Computed values

compound & symmetry & system & functional & remark & result \\
\hline
YSi₃ & I4/mmm, tetragonal & In dopant on an Y site (In_Y) (17-fold site), 1-in-8 replacement & DFT (r2SCAN) & - & density of states within about 0.4 eV of the Fermi level 0.329 states/eV per atom \\
Ti₃PdAl₂(100) slab & Cmmm, orthorhombic & 5.7 Å thin film & DFT-PBEsol & - & density of states within about 0.2 eV of the Fermi level 1.246 states/eV per atom \\
Ti₆O & C2/m, monoclinic & C dopant on an O site (C_O), 1-in-4 replacement & hybrid DFT (HSE06) & - & density of states within about 0.4 eV of the Fermi level 0.462 states/eV per atom \\
LuSi₂NbO₈ & I4̄, tetragonal & Sb dopant on a Si site (Sb_Si) (site 2 of 2), 1-in-8 replacement & DFT-PBEsol & doubtful & net spin moment of the cell 0.092 μB; largest spin moment on one atom 0.008 μB \\
ScAl₂Si₂ & P3̄m1, trigonal & - & DFT-PBEsol & - & density of states within about 0.4 eV of the Fermi level 0.338 states/eV per atom \\
Pd₇SnP₂Te₂ & I4/mmm, tetragonal & - & DFT-PBEsol & - & density of states within about 0.4 eV of the Fermi level 0.380 states/eV per atom; shear modulus (Hill average) 44.13 GPa; Young's modulus (Hill average) 118.8 GPa; elastic constant C11 183.5 GPa; elastic constant C12 126.5 GPa; elastic constant C13 84.99 GPa \\
Nb5Ru3 & P4/mmm & (110) surface, 11.2 Å film & DFT (r2SCAN) & - & density of states within about 0.2 eV of the Fermi level 0.906 states/eV per atom \\
SrSc₄Zn₅(101) slab & P4/mmm, tetragonal & 10.0 Å thin film & BEEF-vdW & doubtful: it includes the strain energy of another functional's geometry & surface energy 1.24 J/m² \\
Fe₇Co & R3̄m, rhombohedral & neutral Fe vacancy (V_Fe) (site 4 of 4), supercell size: 32 atoms & DFT-PBEsol & - & density of states within about 0.4 eV of the Fermi level 0.943 states/eV per atom; spin polarisation near the Fermi level 13.69 %; net spin moment of the cell 68.68 μB; largest spin moment on one atom 2.546 μB \\
ScZr₂In₃(100) slab & Cmmm, orthorhombic & 13.2 Å thin film & PET-OMat-S (machine-learned potential) & - & surface energy 1.08 J/m² \\
Sc₄Sb₃Te & Cmmm, orthorhombic & In dopant on a Sc site (In_Sc) (next to 5 Sb and 1 Te), 1-in-16 replacement & DFT-PBEsol & - & substitution energy 2.85 eV \\
ordered Ga₀.₄Al₀.₆P(100) slab & C2, monoclinic & 12.9 Å thin film & DFT-PBEsol & - & ionization energy 5.13 eV \\
V₂MnPd₈(100) slab & C2/m, monoclinic & 13.2 Å thin film & DFT (r2SCAN) & - & work function 4.08 eV \\
Hf4S5Te3 & Pm & neutral S vacancy (site 1 of 5), 24-atom cell, from the pure elements & rVV10 & - & formation energy 4.25 eV \\
Ti6Al2O & - & (0001) film, about 9 Å thick (on the ordered crystal's own axes), with Hf for the outermost Ti & HLE17 & - & calculated band gap 0.00 eV \\
TaTiPtAl3 & P63mc & - & BLYP & - & volume 16.2 Å³ per atom \\